Computed values

zinc-blende GaAs (F-43m), Sn on As's site by DD-RSH-CAM → shortest Sn–Ga bond length, q = +1 2.54 Å, tin displacement from the lattice site in the +1 charge state 0.05 Å, shortest Sn–Ga bond length, q = 0 2.54 Å, tin displacement from the lattice site in the 0 charge state 0.02 Å, shortest Sn–Ga bond length, q = -1 2.53 Å, tin displacement from the lattice site in the -1 charge state 0.02 Å